Computed values

HSE06 run on alpha-quartz SiO₂ (P3₂21, trigonal), Al-N pair (Al(Si)–N(O)), charge 0, spin 1, about C1 symmetry, nucleus: O with 1 Si at 1.59 Å and 1 Al at 1.70 Å, 2.71 Å from the atom with the most spin finished: integrated p spin density inside the atomic PAW sphere = 0.044 electrons
HSE06 run on monoclinic HfO₂ (P2₁/c, monoclinic), interstitial Hf, charge +1, spin 1/2, about C1 symmetry, nucleus: O with 4 Hf at 2.11 to 2.25 Å, 3.35 Å from the atom with the most spin finished: integrated p spin density inside the atomic PAW sphere = 0.012 electrons